{"compound": "Y3IrPtAgIn3", "space_group": "P3", "method": "GGA-PBEsol", "density of states within about 0.4 eV of the Fermi level [states/eV per atom]": 0.561}
{"compound": "orthorhombic Hf2Ti2Al3 intermetallic", "space_group": "Cmmm", "system": "substitutional Zr on the Hf site (Zr_Hf), substitution level 1/8", "method": "HSE06 hybrid DFT", "density of states within about 0.4 eV of the Fermi level [states/eV per atom]": 0.414}
{"compound": "trigonal CoSe (cobalt selenide)", "space_group": "P-3m1", "system": "substitutional P on the Se site (P_Se), substitution level 1/18", "method": "MGGAC", "density of states within about 0.4 eV of the Fermi level [states/eV per atom]": 0.937}
{"compound": "Hf3TiMo8", "space_group": "P-4m2", "method": "r2SCAN meta-GGA", "density of states within about 0.4 eV of the Fermi level [states/eV per atom]": 0.560}
{"compound": "cubic Nb3Ru intermetallic", "space_group": "Fm-3m", "system": "substitutional Mo on the Nb site (Mo_Nb) (next to 8 Nb), substitution level 1/24", "method": "r²SCAN+D3(BJ)-ATM", "remark": "doubtful: the k-mesh, or the interpolation on it, may be too coarse", "density of states within about 0.4 eV of the Fermi level [states/eV per atom]": 0.551}
{"compound": "HfSc2Ru2Ga", "space_group": "I4/mmm", "method": "r2SCAN meta-GGA", "density of states within about 0.4 eV of the Fermi level [states/eV per atom]": 0.350, "shear modulus (Hill average) [GPa]": 72.22, "Young's modulus (Hill average) [GPa]": 184.5, "energy of mixing from Sc3Ru2Ga and Hf3Ru2Ga in the P4/mmm structure [meV/atom]": -30.05, "Poisson's ratio (Hill average)": 0.278, "longitudinal speed of sound in a polycrystal [km/s]": 5.191}
{"compound": "Mg3Y3AgCuZn", "space_group": "P-6", "system": "neutral Y vacancy, 27-atom cell", "method": "DFT-LDA", "density of states within about 0.4 eV of the Fermi level [states/eV per atom]": 0.830}
{"compound": "TiV2", "space_group": "P63/mmc", "method": "DFT-LDA", "density of states within about 0.4 eV of the Fermi level [states/eV per atom]": 1.839}
{"compound": "rhombohedral CaMgSc2Zn4 intermetallic", "space_group": "R-3m", "system": "neutral Ca vacancy (V_Ca), 32-atom supercell", "method": "MS-PBEl", "density of states within about 0.4 eV of the Fermi level [states/eV per atom]": 0.560}
{"compound": "orthorhombic Sc2IrInO8 (scandium iridium indium oxide)", "space_group": "Cmmm", "system": "neutral In-on-Sc antisite defect (In_Sc), 24-atom supercell", "method": "r2SCAN meta-GGA", "density of states within about 0.4 eV of the Fermi level [states/eV per atom]": 0.419}
{"compound": "ErPt2", "space_group": "Fd-3m", "system": "Zr substituting for Er, 1 in 8", "method": "OFR2", "remark": "not the ground state; doubtful", "density of states within about 0.4 eV of the Fermi level [states/eV per atom]": 1.589, "net spin moment of the cell [μB]": 18.71}
{"compound": "trigonal Ba3Ta2TiO9 (barium tantalum titanium oxide)", "space_group": "P-3m1", "method": "HSE06 hybrid DFT", "density of states within about 0.4 eV of the Fermi level [states/eV per atom]": 0.210}
{"compound": "Sc6InS4", "space_group": "P21/m", "system": "neutral Sc vacancy (6-fold site), 44-atom cell", "method": "r2SCAN meta-GGA", "density of states within about 0.4 eV of the Fermi level [states/eV per atom]": 0.517}
{"compound": "Sc6Al2CO", "space_group": "Fm-3m", "system": "neutral Al interstitial, 30-atom cell", "method": "r2SCAN meta-GGA", "density of states within about 0.4 eV of the Fermi level [states/eV per atom]": 0.497}
{"compound": "TiPtAl", "space_group": "P63/mmc", "system": "neutral Ti vacancy, 36-atom cell", "method": "WC", "density of states within about 0.4 eV of the Fermi level [states/eV per atom]": 0.742}
{"compound": "cubic TaPtCu4 intermetallic", "space_group": "F-43m", "system": "substitutional Zn on the Cu site (Zn_Cu), substitution level 1/16", "method": "r2SCAN meta-GGA", "density of states within about 0.4 eV of the Fermi level [states/eV per atom]": 0.396}
{"compound": "La2Pt3NiSi4", "space_group": "C222", "method": "r2SCAN meta-GGA", "density of states within about 0.4 eV of the Fermi level [states/eV per atom]": 0.508}
{"compound": "hexagonal MgYZn4 intermetallic", "space_group": "P6/mmm", "system": "neutral native Mg interstitial (Mg_i), 36-atom supercell", "method": "DFT-LDA", "density of states within about 0.4 eV of the Fermi level [states/eV per atom]": 0.471}
{"compound": "tetragonal Mn3Co intermetallic", "space_group": "P4/mmm", "method": "GGA-PBEsol", "remark": "doubtful", "density of states within about 0.4 eV of the Fermi level [states/eV per atom]": 1.043, "spin polarisation near the Fermi level [%]": 53.92, "largest spin moment on one atom [μB]": 2.430}
{"compound": "tetragonal Ba2Ti5O9 (barium titanium oxide)", "space_group": "P4/mmm", "system": "neutral Ba vacancy (V_Ba), 32-atom supercell", "method": "r²SCAN+D3(BJ)-ATM", "density of states within about 0.4 eV of the Fermi level [states/eV per atom]": 0.341}
{"compound": "Sc3Ru2IrAl3", "space_group": "P-62m", "system": "neutral Sc vacancy, 27-atom cell", "method": "GGA-PBEsol", "density of states within about 0.4 eV of the Fermi level [states/eV per atom]": 0.599}
{"compound": "tetragonal Sc4PdIn3 intermetallic", "space_group": "P4/mmm", "system": "substitutional W on the Sc site (W_Sc) (12-fold site), 12.5% W substitution", "method": "GGA-PBEsol", "density of states within about 0.4 eV of the Fermi level [states/eV per atom]": 0.824}
{"compound": "Ca3Pt6B2Si", "space_group": "C2/m", "system": "neutral B interstitial, 36-atom cell", "method": "N12", "density of states within about 0.4 eV of the Fermi level [states/eV per atom]": 0.342}
{"compound": "rhombohedral Pd5In intermetallic", "space_group": "R32", "system": "substitutional Au on the Pd site (Au_Pd) (next to 2 In and 10 Pd), substitution level 1/20", "method": "r²SCAN+rVV10", "remark": "doubtful", "density of states within about 0.4 eV of the Fermi level [states/eV per atom]": 0.748}
{"compound": "monoclinic Ir15 Sb1 Si20", "space_group": "Cm", "method": "LAK", "density of states within about 0.4 eV of the Fermi level [states/eV per atom]": 0.175}
{"compound": "trigonal Co4Pd3Ni3 intermetallic", "space_group": "P3m1", "system": "substitutional In on the Pd site (In_Pd) (site 1 of 3), 16.7% In substitution", "method": "GGA-PBEsol", "density of states within about 0.4 eV of the Fermi level [states/eV per atom]": 1.132, "spin polarisation near the Fermi level [%]": -61.42, "net spin moment of the cell [μB]": 19.13, "largest spin moment on one atom [μB]": 1.916}
{"compound": "monoclinic Mg4FePt5Pd4 intermetallic", "space_group": "C2/m", "system": "closely spaced dopants", "method": "GGA-PBEsol", "density of states within about 0.4 eV of the Fermi level [states/eV per atom]": 0.581, "spin polarisation near the Fermi level [%]": -21.35, "net spin moment of the cell [μB]": 7.058, "largest spin moment on one atom [μB]": 3.027, "interaction energy of the pair (negative for attraction) [eV]": 0.146}
{"compound": "trigonal Mo2C (molybdenum carbide)", "space_group": "P-31m", "system": "substitutional Cu on the Mo site (Cu_Mo), substitution level 1/18", "method": "r2SCAN meta-GGA", "density of states within about 0.4 eV of the Fermi level [states/eV per atom]": 0.549}
{"compound": "cubic Zr4Co7Ge6 (zirconium cobalt germanide)", "space_group": "Im-3m", "system": "substitutional Al on the Co site (Al_Co) (6-fold site), substitution level 1/14", "method": "DFT-LDA", "density of states within about 0.4 eV of the Fermi level [states/eV per atom]": 0.665}
{"compound": "tetragonal Nb3Co2Cu intermetallic", "space_group": "P4/mmm", "method": "GGA-PBEsol", "density of states within about 0.4 eV of the Fermi level [states/eV per atom]": 1.026}
{"compound": "orthorhombic SrAgIn2 intermetallic", "space_group": "Cmcm", "system": "neutral In-on-Ag antisite defect (In_Ag), 32-atom supercell", "method": "GGA-PBEsol", "density of states within about 0.4 eV of the Fermi level [states/eV per atom]": 0.379}
{"compound": "cubic Ti2Ni intermetallic", "space_group": "Fd-3m", "system": "substitutional Ag on the Ni site (Ag_Ni), substitution level 1/8", "method": "MS1", "density of states within about 0.4 eV of the Fermi level [states/eV per atom]": 1.158}